| Compound | Space group | Method | Average volume per atom [Å^3/atom] |
|---|---|---|---|
| HoMgSn intermetallic | I4/mmm | r²SCAN | 25.1 |
| ScCuGe (scandium copper germanide) | P63mc | r²SCAN | 16.3 |
| Hf2CuBi3 | P-4m2 | r²SCAN | 23.5 |
| MgHfRuPt intermetallic | F-43m | r²SCAN | 16.2 |
| KAg2SbBr6 | R3 | r²SCAN+rVV10 | 30.9 |
| Fr2H2Se | C2/c | r²SCAN+rVV10 | 30.6 |
| Ba2AgGa intermetallic | P4/mmm | r²SCAN | 33.9 |
| Ba2Pt3CuGe4 (barium platinum copper germanide) | P-4m2 | r²SCAN | 20.7 |
| LaCoZn2 intermetallic | R3m | r²SCAN | 19.9 |
| Tl4Bi3SbSe8 | R-3m | r²SCAN+rVV10 | 29.2 |
| La5InSe4 | I4/m | r²SCAN+rVV10 | 29.6 |
| Mn3ReO6 (manganese rhenium oxide) | P1 | r²SCAN+U | 11.0 |
| Sc6RuZn3 intermetallic | P21/m | r²SCAN | 19.2 |
| C18H15Br2Sb | Fdd2 | r²SCAN+rVV10 | 11.7 |
| CaPt2 intermetallic | P63/mmc | r²SCAN | 18.7 |
| Fr2AuCl5 (francium gold chloride) | I4mm | r²SCAN+rVV10 | 33.8 |
| Fe6Zn2Al intermetallic | C2/m | r²SCAN | 12.4 |
| PtAu3In2 intermetallic | C2/m | r²SCAN | 19.2 |
| NaCuTiTeSe2 | P21/m | r²SCAN | 22.3 |
| Sc2Pt4AlGe (scandium platinum aluminum germanide) | Amm2 | r²SCAN | 16.5 |
| Mn3OF5 | P-1 | r²SCAN+U | 12.3 |
| YTiO3Br | C2/m | r²SCAN | 15.8 |
| Ra2GdMoO6 | I4/mmm | r²SCAN+U | 15.7 |
| Mg16Al12Si (magnesium aluminum silicide) | Cm | r²SCAN | 19.5 |